Ca2C (Fm-3m) by PBEsol => energy of formation 0.30 eV per atom
RuAgGaAl (F-43m) by HSE06 (remark: without LO-TO splitting) => top optical phonon 258 cm⁻¹
ScMoN3 (Ama2), (100)-plane biaxial strain: +1.5% by rMS-RPBEl => volume 13.7 Å³ per atom
AsSeI (P2_1/m) by r2SCAN (remark: doubtful: it includes the strain energy of another functional's geometry) => energy of formation -0.26 eV per atom
PbHg7SSe7 (P3m1) by PBEsol (remark: without LO-TO splitting) => top optical phonon 236 cm⁻¹
Hf2TiSe3S3 (P1) by rVV10 => volume 23.3 Å³ per atom
MgZnSe2 (I-42d) by HSE06 => computed band gap 2.97 eV
Ba2Y2LiAg3 (I4mm), -0.5% [001] uniaxial strain by PBEsol => volume 27.5 Å³ per atom
Ti4Si3Pt (Cmmm) by r2SCAN => computed band gap 0.00 eV
TaV2N (C2/m) by r2SCAN => density of states within about 0.2 eV of the Fermi level 0.506 states/eV per atom, mean Fermi velocity 3.431 10⁵ m/s, Drude plasma energy (mean over directions) 4.058 eV, resistivity times mean free path, ρλ (mean over directions) 12.91 10⁻¹⁶ Ω m²
WGe2 (I4/mmm), +0.75% [100] uniaxial strain by optB88-vdW => volume 15.6 Å³ per atom
CsKSe (P4/nmm) by PET-OMAD-S+D3(BJ) (machine-learned potential) => bulk modulus 18 GPa
HfZr2Co3Zn3In3 (Imm2) by HSE06 => volume 16.0 Å³ per atom
ZnN2F2 (C2/m), under an applied pressure of 0.5 GPa by rVV10 => lattice constant a 5.571 Å, lattice constant b 3.214 Å, density 3.166 g/cm³, mean distance to the nearest neighbour 1.695 Å, shortest distance from F to its first shell of neighbours 2.088 Å, longest distance from F to its first shell of neighbours 2.090 Å
La2PtGa3 (Imm2) by PET-OMAD-S (machine-learned potential) (remark: without LO-TO splitting) => top optical phonon 230 cm⁻¹
LaPd2B2C (I4/mmm) by MS-PBEl => computed band gap 0.00 eV [measured: band gap 0 eV (LuNi2B2C type, a metal, no gap)]
Sc2CuAl3 (R-3m) by PBEsol => lowest optical phonon at the zone centre (negative if imaginary) 126.0 cm⁻¹, resistivity from phonons at 300 K (in the basal plane) 19.37 μΩ cm, resistivity from phonons at 300 K (along c) 14.78 μΩ cm, electron-phonon coupling constant λ 0.308, electrons' mean free path at 300 K 6.402 nm
ZrIn2Zn (I4/mmm) by WC => density of states within about 0.2 eV of the Fermi level 0.706 states/eV per atom, mean Fermi velocity 4.668 10⁵ m/s
Ba4P2S (Cmce) by r²SCAN+D3(BJ)-ATM => volume 38.0 Å³ per atom
HfTiSe4 (P2/m), +2% biaxial strain in the (100) plane, other dimensions held by r²SCAN+D3(BJ) => lowest optical phonon at the zone centre (negative if imaginary) -49.57 cm⁻¹
Zr4CoCu (Cmmm) by HSE06 => energy of formation -0.05 eV per atom
BaO (P6_3/mmc) by M06-SX => volume 25.3 Å³ per atom
Pt8B3C (P4/mmm) by HSE06 => volume 12.8 Å³ per atom
GeSSe (I2_12_12_1) by rSCAN => volume 26.2 Å³ per atom
Cd3ZnS4 (P3m1) by Stillinger-Weber (force field) => volume 23.4 Å³ per atom
HfTiPd2Cu2Al2 (P-4m2) by PET-MAD-S 1.6 (machine-learned potential) => shear modulus (Hill average) 50.23 GPa, Young's modulus (Hill average) 135.2 GPa, elastic constant C11 227.8 GPa, elastic constant C12 81.89 GPa, elastic constant C13 127.0 GPa, elastic constant C33 186.8 GPa
Ag2GeSeTe (P2_1/m) by revM06 => computed band gap 1.67 eV
Sr4SSe3 (R-3m) by MS-B86bl => computed smallest direct gap 3.137 eV
Zn3HgS3Se (Pm) by r2SCAN => volume 21.8 Å³ per atom
half-Heusler TiIrSb (F-43m) by r2SCAN => bulk modulus 173 GPa
Pt4SiGe3 (Pmm2) by HSE06 => volume 20.0 Å³ per atom
α-ThSi2-type LaGe2 (I41/amd) by r2SCAN (remark: without LO-TO splitting) => top optical phonon 202 cm⁻¹